r2SCAN+rVV10 gives lanthanum diiodide (LaI$_{2}$) [C2/m] a formation energy of -1.62 eV per atom.
DFT (PBE) predicts that Ba7Ag4Ge6 [Cmmm] has a formation energy of -0.49 eV per atom.
r2SCAN meta-GGA gives tantalum disilicide (TaSi$_{2}$) [Cmcm] a formation energy of -0.25 eV per atom. In the lab, TaSi2 (P6222) shows a formation enthalpy of -28 kcal/mol, or -0.405 eV/atom (approximate value).
r2SCAN meta-GGA gives ThGeO4 [I41/amd] a formation energy of -3.01 eV per atom.